Simulation summary

Q: What does HSE06 hybrid DFT give for a neutral N interstitial defect (N_i) in tetragonal AlMgSn2Sr [I-4m2] (45-atom cell, from the pure elements) (remark: doubtful: it includes the strain energy of another functional's geometry)?
A: The E_form is 0.01 eV.

Q: What does GGA-PBEsol give for the (010) surface of CoMnS3 [P21/m] (11.4 Å film) (remark: doubtful)?
A: The mean NN distance is 2.172 Å, the film thickness measured between the outermost atomic centers is 10.28 Å and the shortest nearest-neighbor distance is 2.076 Å.

Q: What does GGA-PBEsol give for W substituting for Mo in Na2CrMoO4 [P2/m] (1 in 4) (remark: doubtful: the cell isn't fully relaxed)?
A: The DOS near E_F (about ±0.4 eV) is 0.126 states/eV per atom, the spin polarisation in the vicinity of the Fermi level is 17.87 %, the net spin magnetization integrated over the cell is 12 μB and the maximum local spin moment is 2.449 μB.

Task: estimate the PET-MAD-S 1.6 (machine-learned potential) result for triclinic Os4S3Sb4Te [P1].
Answer: shear sound speed (polycrystalline) 3.024 km/s and Debye temperature from elastic constants 368.4 K